DFT results

When an In atom (bonded to 5 O and 1 H; to 6 O without the defect; 2.02 Å from the defect) at an O vacancy holding one H (charge -1; as H on metal; the missing O was bonded to 3 In and 1 Ga; nearest metals Ga at 1.7 Å, In at 1.8 Å, In at 2.5 Å, Ga at 3.6 Å and Ga at 3.7 Å) in indium gallium oxide (amorphous, 1 In per 1 Ga) is calculated with LAK on r²SCAN geometries (remark: such values missed their lab check, which had only other elements; a learned potential made the glass; metals trap two of the electrons, and in HSE06 such forms are almost never as stable as charge +1), the quadrupole coupling C_Q of ¹¹⁵In is -253 MHz.